Computed values

Ru-Sn compound RuSn$_{2}$ [I4/mcm], Ru-site Os, 25% Os by WC -> density of states within about 0.4 eV of the Fermi energy 0.660 states/eV per atom
Y2Pd4GaSn3 [C222], Pt substituting for Pd (site 2 of 3), 1 in 12 by r2SCAN+SOC -> density of states within about 0.4 eV of the Fermi energy 0.473 states/eV per atom
SrRh6As4 [P-6m2], Sn substituting for As (9-fold site), 1 in 12 by HSE06 -> density of states within about 0.4 eV of the Fermi energy 0.360 states/eV per atom
zirconium tungsten titanium carbide Zr$_{2}$WTi$_{2}$C$_{5}$ [R3m], neutral vacancy on the C sublattice (next to 3 Ti and 3 Zr), 40-atom cell by BEEF-vdW -> density of states within about 0.4 eV of the Fermi energy 0.315 states/eV per atom
A15 Ta3Au [Pm-3n], Mg substituting for Au, 1 in 8 by r2SCAN -> density of states within about 0.4 eV of the Fermi energy 0.983 states/eV per atom
tin phosphide Sn$_{3}$P$_{4}$ [R$\bar{3}$m] by LDA -> density of states within about 0.4 eV of the Fermi energy 0.315 states/eV per atom
IrRhPd [P-3m1] by r2SCAN+rVV10 -> density of states within about 0.4 eV of the Fermi energy 1.187 states/eV per atom
Sc-Cu compound Sc$_{5}$Cu$_{2}$ [C2/c], neutral vacancy on the Cu sublattice, 28-atom cell by HISS -> density of states within about 0.4 eV of the Fermi energy 0.601 states/eV per atom